According to BEEF-vdW on rev-vdW-DF2 geometries, an ordered monolayer of the phosphonic acid C8H19O3P (R-PO(OH)2 → RPO3H* + ½ H2, R = octyl) on pristine Pd(111) (remark: not checked against measurements; r2SCAN+rVV10's magnetism here may be an artefact; a small difference, which magnifies errors; at one density or more, without spin, though the layer may be magnetic) has a reaction energy per added molecule (on going from 3.81 to 4.36 per nm², negative if favourable) of -0.7 eV.
At the HSE06 hybrid DFT level, a Si dangling bond (backed by three O) with B in place of the Si near the interface of SiO2 on Si0.75Ge0.25(001) strained to Si (depth in a-SiO2 = 3.6 Å, relative to interface 2) (remark: one site in one model) shows a net spin moment (charge state 0) of 0.00 μB, a length of the B atom's shortest bond, to O (charge state 0) of 1.366 Å and an intrinsic atomic orbital (IAO) charge of the B atom (charge state 0) of 0.74 e.
According to rev-vdW-DF2, Rh(acac)(cod) adsorbed on Rh(211) precovered with 1.1 acac per nm² (1.78 nm² cell, acac: acetylacetonate, cod: 1,5-cyclooctadiene) (remark: this method missed its lab check on clean surfaces) has an adsorption energy (negative if bound) of -3.48 eV and a change in adsorption energy from the clean surface (positive if weaker) of 0.03 eV.
At the detailed balance with unit sticking on r2SCAN+rVV10//rev-vdW-DF2 level, Ni(Me-amd)2 adsorbed on Ni/Si-terminated NiSi(010) (axes b < a < c) (Me-amd: N,N'-dimethylacetamidinate) (remark: the same calculation in rev-vdW-DF2 missed its lab check on binding energies; the surface itself rearranges; some starts fell apart, so it may be short-lived) shows a log10 of the desorption rate constant in s⁻¹ (200 °C) of -35.8, a log10 of the desorption rate constant in s⁻¹ (300 °C) of -25.8 and a log10 of the desorption rate constant in s⁻¹ (400 °C) of -18.8.